Calculated properties

When tetragonal Mg2YSi2 (No. 123) is calculated with vdW-DF3-opt2, the N(E) within ~0.4 eV of E_F is 0.341 states/eV per atom.
We ran GGA-PBEsol on a magnesium substitutional on iron (MgFe) in orthorhombic iron monoboride (No. 63) (sublattice concentration 1/12) and found that its N(E) within ~0.4 eV of E_F is 0.690 states/eV per atom, its spin polarisation in the vicinity of the Fermi level is -42.13 %, its net magnetic moment of the simulation cell (spin only) is 9.532 μB and its maximum spin magnetic moment on a single atom is 1.117 μB.
We ran HISS on the neutral gallium vacancy (VGa) in cubic TaMn4Ga (No. 216) (calculated in a cell of 24 atoms) and found that its N(E) within ~0.4 eV of E_F is 0.272 states/eV per atom, its spin polarisation in the vicinity of the Fermi level is -1.96 %, its net magnetic moment of the simulation cell (spin only) is 52.9 μB and its maximum spin magnetic moment on a single atom is 3.744 μB.
We ran r²SCAN on a cadmium substitutional on gallium (CdGa) (5-fold site) in tetragonal La2Au4ZnGa3 (No. 115) (sublattice concentration 1/12) and found that its N(E) within ~0.4 eV of E_F is 0.525 states/eV per atom.
We ran vdW-DF2 on the neutral niobium vacancy (Vac_Nb) (site 2 of 5) in tetragonal Nb14VSn (No. 123) (calculated in a cell of 32 atoms) and found that its N(E) within ~0.4 eV of E_F is 1.128 states/eV per atom.
When tetragonal MgTiTa (No. 129) is calculated with HSE06, the N(E) within ~0.4 eV of E_F is 0.648 states/eV per atom, the G_Hill is 51.20 GPa, the isotropic Young's modulus in the Voigt–Reuss–Hill (VRH) scheme is 127.6 GPa, the second-order elastic constant C11 is 153.5 GPa, the second-order elastic constant C12 is 53.41 GPa and the second-order elastic constant C13 is 66.36 GPa.
When a neutral Ga-on-Y antisite in Mg3Y3CuZnGa (P3) (27-atom cell) is calculated with HSE06, the N(E) within ~0.4 eV of E_F is 0.529 states/eV per atom.
When hexagonal CaPt3Al2 (No. 191) is calculated with LDA (remark: doubtful), the N(E) within ~0.4 eV of E_F is 0.260 states/eV per atom.
We ran r²SCAN+SOC on the neutral platinum vacancy (VPt) (site 1 of 3) in orthorhombic Y2RhPt5 (No. 55) (calculated in a cell of 32 atoms) and found that its N(E) within ~0.4 eV of E_F is 0.745 states/eV per atom.
When Be substituting for Si in Y5Si3 (P63/mcm) (1 in 18) is calculated with HSEsol, the N(E) within ~0.4 eV of E_F is 0.453 states/eV per atom.
When a tin substitutional on aluminum (SnAl) (next to 6 Al and 6 Cu) in rhombohedral Cu3Al4 (No. 166) (2.78% Sn-doped) is calculated with r²SCAN, the N(E) within ~0.4 eV of E_F is 0.305 states/eV per atom.
When I substituting for Te in Sc4CuTe (P21/m) (1 in 4) is calculated with HSE12s, the N(E) within ~0.4 eV of E_F is 0.697 states/eV per atom.
When orthorhombic Sr2Pt4Ga3As (No. 21) is calculated with MS1, the N(E) within ~0.4 eV of E_F is 0.378 states/eV per atom.
We ran LDA on S substituting for Cl in Cu2OCl2 (Fddd) (25% S) and found that its N(E) within ~0.4 eV of E_F is 0.590 states/eV per atom.
When the neutral aluminum vacancy (VAl) (site 2 of 5) in monoclinic Pt3Cu2Al10 (No. 12) (calculated in a cell of 45 atoms) is calculated with HSE06 (remark: doubtful: the k-mesh, or the interpolation on it, may be too coarse), the N(E) within ~0.4 eV of E_F is 0.315 states/eV per atom.
We ran r²SCAN on a neutral Ti interstitial in HfTiAsP (P63mc) (32-atom cell) and found that its N(E) within ~0.4 eV of E_F is 0.378 states/eV per atom.
When monoclinic Lu4B3C4 (No. 10) is calculated with rVV10, the N(E) within ~0.4 eV of E_F is 0.221 states/eV per atom.
We ran HSEsol on Pt substituting for Au in BaAu3Ga2 (P6/mmm) (1 in 18) and found that its N(E) within ~0.4 eV of E_F is 0.370 states/eV per atom.
When a nitrogen substitutional on selenium (NSe) (6-fold site) in hexagonal Ti3Se4 (No. 176) (12.5% N-doped) is calculated with HSE06, the N(E) within ~0.4 eV of E_F is 0.404 states/eV per atom.
We ran GGA-PBEsol on an aluminum substitutional on antimony (AlSb) in tetragonal YGa2Sb (No. 123) (sublattice concentration 1/8) and found that its N(E) within ~0.4 eV of E_F is 0.392 states/eV per atom.
When orthorhombic Al3Sb2As (No. 63) is calculated with rSCAN, the N(E) within ~0.4 eV of E_F is 0.284 states/eV per atom.
We ran GGA-PBEsol on tetragonal TaMo2MnRu2 (No. 139) and found that its N(E) within ~0.4 eV of E_F is 1.080 states/eV per atom, its G_Hill is 73.08 GPa, its isotropic Young's modulus in the Voigt–Reuss–Hill (VRH) scheme is 201.7 GPa, its Poisson's ratio (Voigt–Reuss–Hill average) is 0.380, its longitudinal wave velocity of the polycrystalline aggregate is 5.565 km/s and its isotropic aggregate V_S is 2.447 km/s.
We ran r²SCAN+SOC on the neutral silver vacancy (VAg) (site 1 of 2) in rhombohedral Ag4Al3 (No. 146) (calculated in a cell of 28 atoms) and found that its N(E) within ~0.4 eV of E_F is 0.293 states/eV per atom.
When the neutral silicon vacancy (VSi) (site 3 of 3) in monoclinic Hf3Co2Ni4Si6 (No. 12) (calculated in a cell of 45 atoms) is calculated with r²SCAN, the N(E) within ~0.4 eV of E_F is 0.440 states/eV per atom, the spin polarisation in the vicinity of the Fermi level is -2.26 %, the net magnetic moment of the simulation cell (spin only) is 8.82 μB and the maximum spin magnetic moment on a single atom is 1.121 μB.